* Ga1 Li1 Mn2 O6 [No. 146], ferromagnetically ordered: DFT (PBEsol) calculated VBM–CBM gap 0.9 eV
* C3 Hf4 Zn1 [No. 194]: DFT (PBEsol) ΔEf -0.8 eV per atom